{"formula": "adsorbed H atom on Si-precovered Ru(0001), Si precoverage 15.7 × 10¹⁴ cm⁻²", "case": "periodic surface cell of 1.59 square nanometres", "xc": "r²SCAN+rVV10//rev-vdW-DF2", "remark": "the same calculation in rev-vdW-DF2 missed its lab check on clean surfaces; the search may have missed a lower arrangement of the layer; the clean surface's cell may differ in width", "adsorption energy difference from the bare surface (positive if weaker) [eV]": 0.22}
{"formula": "MoF6 adsorbed on Mo(110) precovered with 5.3 CH3 per nm²", "case": "1.12 nm² cell", "xc": "RPBE//rev-vdW-DF2", "remark": "the same calculation in rev-vdW-DF2 missed its lab check on clean surfaces; it binds differently on the clean surface", "adsorption energy difference from the bare surface (positive if weaker) [eV]": 0.53}